Simulation summary

Within r2SCAN+rVV10, initially bare rutile TiO2(110), after adsorbing 2.6 HCl per nm² (1.15 nm² cell) (remark: from a provisional projection; sensitive to the slab's thickness) is found to have an ICOHP_avg,before of retained Ti–O back bonds for surface Ti that ends up bonded to 1 added Cl of -4.71 eV and a mean ICOHP of remaining titanium–oxygen back bonds after the modification at surface Ti attached to 1 added Cl of -3.90 eV.
the initially clean, siloxane-terminated α-quartz SiO$_{2}$(0001) surface after adsorption of 7.0 HF molecules per nm² (in-plane supercell area: 1.44 nm2) was studied in r2SCAN+rVV10 (remark: a rebuilt layer, which a real surface needn't reach; from a provisional projection), where its ICOHP_avg,before of retained Si–O back bonds for surface Si that ends up bonded to 1 added F equals -9.15 eV and its mean ICOHP of remaining silicon–oxygen back bonds after the modification at surface Si attached to 1 added F equals -9.28 eV.
the hydroxylated (0001) surface of α-Al$_{2}$O$_{3}$ (15.3 bridging OH per nm²) after OH-to-Cl exchange of 0.7 per nm² (in-plane supercell area: 1.37 nm2) was studied in r2SCAN+rVV10 (remark: from a provisional projection), where its ICOHP_avg,before of retained Al–O back bonds for surface Al that ends up bonded to 1 added Cl equals -4.72 eV and its mean ICOHP of remaining aluminum–oxygen back bonds after the modification at surface Al attached to 1 added Cl equals -4.82 eV.
originally adsorbate-free amorphous InGaZnO$_{4}$ following an uptake of 12.0 HCl per nm² (in-plane supercell area: 1.16 nm2) was studied in r2SCAN+rVV10 (remark: a rebuilt layer, which a real surface needn't reach; from a provisional projection; one patch of a glass that a learned potential made), where its ICOHP_avg,before of retained Ga–O back bonds for surface Ga that ends up bonded to 1 added Cl equals -6.12 eV and its mean ICOHP of remaining gallium–oxygen back bonds after the modification at surface Ga attached to 1 added Cl equals -4.48 eV.
Within r2SCAN+rVV10, the hydroxylated monoclinic HfO$_{2}$(001) surface bearing 7.6 bridging OH/nm², after 3.8 OH/nm² were substituted by F (in-plane supercell area: 1.05 nm2) (remark: from a provisional projection) is found to have an ICOHP_avg,before of retained Hf–O back bonds for surface Hf that ends up bonded to 1 added F of -4.76 eV and a mean ICOHP of remaining hafnium–oxygen back bonds after the modification at surface Hf attached to 1 added F of -4.78 eV.